DFT results

* Mg2Am3Sb3O14 (R-3m): r²SCAN shifted to the HSE06 gap calculated energy difference ΔE (absorption onset minus band gap) 0.05 eV, direct absorption edge (α = 10 μm⁻¹) 2.51 eV, direct contribution to the absorption coefficient at 589 nm 0.00 per μm, theoretical maximum power conversion efficiency of a 0.5 μm thick solar cell from direct absorption 13.8 %
* CsMgAuS2 (Cmme): r²SCAN+rVV10 Au–S nearest-neighbor distance 2.33 Å, Mg–S nearest-neighbor distance 2.47 Å, Cs–S nearest-neighbor distance 3.51 Å